Task: estimate the r2SCAN+SOC result for CaBiO<sub>2</sub>(NO<sub>3</sub>) [Imm2, No. 44].
Answer: spin splitting ΔE<sub>VB</sub> 68 meV and CB spin splitting 310 meV

Task: estimate the r2SCAN+SOC result for Rb2K2BeAs2 [R-3m].
Answer: spin splitting ΔE<sub>VB</sub> 0.00 meV, linear-in-k valence-band spin-splitting parameter 0.00 eV Å, CB spin splitting 0.00 meV and conduction band spin splitting parameter α<sub>c</sub> 0.00 eV Å

Task: estimate the r2SCAN+SOC result for TlPbSeI [R3m, No. 160].
Answer: spin splitting ΔE<sub>VB</sub> 46 meV, linear-in-k valence-band spin-splitting parameter 0.89 eV Å, CB spin splitting 390 meV and conduction band spin splitting parameter α<sub>c</sub> 2.4 eV Å

Task: estimate the r2SCAN+SOC result for BaGaSb (barium gallium antimonide) [P3m1, No. 156].
Answer: spin splitting ΔE<sub>VB</sub> 180 meV, CB spin splitting 10 meV and conduction band spin splitting parameter α<sub>c</sub> 0.46 eV Å

Q: What does r2SCAN+SOC give for HfTeSe<sub>4</sub> [P2/m, No. 10]?
A: The spin splitting ΔE<sub>VB</sub> is 0.00 meV, the linear-in-k valence-band spin-splitting parameter is 0.00 eV Å, the CB spin splitting is 0.00 meV and the conduction band spin splitting parameter α<sub>c</sub> is 0.00 eV Å.

Q: What does r2SCAN+SOC give for As<sub>2</sub>Se<sub>2</sub>S [R-3m, No. 166]?
A: The spin splitting ΔE<sub>VB</sub> is 0.00 meV, the linear-in-k valence-band spin-splitting parameter is 0.00 eV Å, the CB spin splitting is 0.00 meV and the conduction band spin splitting parameter α<sub>c</sub> is 0.00 eV Å.

Task: estimate the r2SCAN+SOC result for Na4BiSc3S8 [R-3m].
Answer: spin splitting ΔE<sub>VB</sub> 0.00 meV, linear-in-k valence-band spin-splitting parameter 0.00 eV Å, CB spin splitting 0.00 meV and conduction band spin splitting parameter α<sub>c</sub> 0.00 eV Å

Q: What does r2SCAN+SOC give for MgZr<sub>2</sub>F<sub>10</sub> (magnesium zirconium fluoride) [C2/c, No. 15]?
A: The spin splitting ΔE<sub>VB</sub> is 0.00 meV, the linear-in-k valence-band spin-splitting parameter is 0.00 eV Å, the CB spin splitting is 0.00 meV and the conduction band spin splitting parameter α<sub>c</sub> is 0.00 eV Å.

Task: estimate the r2SCAN+SOC result for C<sub>6</sub>H<sub>9</sub>O<sub>9</sub>P<sub>3</sub> [P-1, No. 2].
Answer: spin splitting ΔE<sub>VB</sub> 0.00 meV, linear-in-k valence-band spin-splitting parameter 0.00 eV Å, CB spin splitting 0.00 meV and conduction band spin splitting parameter α<sub>c</sub> 0.00 eV Å

Q: What does r2SCAN+SOC give for C<sub>12</sub>H<sub>14</sub>N<sub>4</sub>O<sub>4</sub>Zn [C2/c, No. 15]?
A: The spin splitting ΔE<sub>VB</sub> is 0.00 meV, the linear-in-k valence-band spin-splitting parameter is 0.00 eV Å, the CB spin splitting is 0.00 meV and the conduction band spin splitting parameter α<sub>c</sub> is 0.00 eV Å.

Q: What does r2SCAN+SOC give for C<sub>6</sub>H<sub>13</sub>Cl<sub>2</sub>NO<sub>2</sub>PtS [P-1, No. 2]?
A: The spin splitting ΔE<sub>VB</sub> is 0.00 meV, the linear-in-k valence-band spin-splitting parameter is 0.00 eV Å, the CB spin splitting is 0.00 meV and the conduction band spin splitting parameter α<sub>c</sub> is 0.00 eV Å.

Q: What does r2SCAN+SOC give for KCdAsCl6 [P312]?
A: The spin splitting ΔE<sub>VB</sub> is 0.00 meV and the CB spin splitting is 170 meV.

Task: estimate the r2SCAN+SOC result for LiPN<sub>2</sub> [P4<sub>3</sub>2<sub>1</sub>2, No. 96].
Answer: spin splitting ΔE<sub>VB</sub> 0.00 meV and CB spin splitting 12 meV

Q: What does r2SCAN+SOC give for KSrSb (potassium strontium antimonide) [P4/nmm, No. 129]?
A: The spin splitting ΔE<sub>VB</sub> is 0.00 meV, the linear-in-k valence-band spin-splitting parameter is 0.00 eV Å, the CB spin splitting is 0.00 meV and the conduction band spin splitting parameter α<sub>c</sub> is 0.00 eV Å.

Task: estimate the r2SCAN+SOC result for alpha-OsP4 [P21/c].
Answer: spin splitting ΔE<sub>VB</sub> 0.00 meV, linear-in-k valence-band spin-splitting parameter 0.00 eV Å, CB spin splitting 0.00 meV and conduction band spin splitting parameter α<sub>c</sub> 0.00 eV Å

Q: What does r2SCAN+SOC give for K<sub>2</sub>NaLiS<sub>2</sub> (potassium sodium lithium sulfide) [Ibam, No. 72]?
A: The spin splitting ΔE<sub>VB</sub> is 0.00 meV, the linear-in-k valence-band spin-splitting parameter is 0.00 eV Å, the CB spin splitting is 0.00 meV and the conduction band spin splitting parameter α<sub>c</sub> is 0.00 eV Å.